formula  symmetry  system  functional  remark  calculated band-gap energy [eV]  experimental value
CuGePSe  R3m, No. 160  -  HSE12  -  0.00  -
LaZr2Al  Cmcm, No. 63  -  r2SCAN+SOC  -  0.00  -
WIrNi4  F-43m, No. 216  -  optB88-vdW  -  0.00  -
body-centered cubic niobium metal  -  applied [110]–[001] shear of +1.8%  LDA+SOC  -  0.00  unstrained Nb (Im-3m): band gap = 0 eV (a metal, no gap)
Ba2Mn2O5  P4/mmm, No. 123  -  WC  not the ground state  0.00  -
Ga7P6Sb  Cm  -  evGW0@r2SCAN  -  1.68  -
Ir2Ni  P-3m1, No. 164  -0.75% equibiaxial strain in (11-20)  PBEsol+DMFT  -  0.00  -
AgSn2Se3  Immm, No. 71  -  MS0  -  0.00  -
CH3SiNO  Pnma, No. 62  +1% equibiaxial strain in (001)  RS-DDH  -  9.33  -
rhombohedral lanthanum orthoferrite  R-3c, No. 167  +1% uniaxial deformation along [11-20]  PBEsol+DMFT  doubtful: the cells may differ in a second way, such as a distortion that only some of them made, so their differences needn't come from the stated change  2.65  -
SNF3  Pnma, No. 62  -  r2SCAN+D3(BJ)  -  4.91  -
Cu6BiSbSe8  Amm2  +1.2% biaxial strain in the (001) plane  r2SCAN  -  0.00  -